Computed values

## ordered In0.25Al0.75As (P-43m, No. 215), Si interstitial defect, chemically ordered alloy
r2SCAN meta-GGA results
remark: the guest may have taken a host atom's site
net atomic charge of Si from Bader analysis, defect charge state +4: 1.14 e

## Ga3AlP4 (P-43m), interstitial Si, an ordered alloy
r2SCAN meta-GGA results
remark: the guest may have taken a host atom's site
net atomic charge of Si from Bader analysis, defect charge state +4: 2.01 e
net atomic charge of Si from Bader analysis, defect charge state 0: -0.28 e
net atomic charge of Si from Bader analysis, defect charge state -2: -0.71 e

## ScAl7N8 (Cm), interstitial Si, an ordered alloy
r2SCAN meta-GGA results
remark: this charge state isn't settled
net atomic charge of Si from Bader analysis, defect charge state 0: -0.06 e

## ZnTe (F-43m), Si on Zn's site
r²SCAN+rVV10 results
net atomic charge of Si from Bader analysis, defect charge state -2: 0.20 e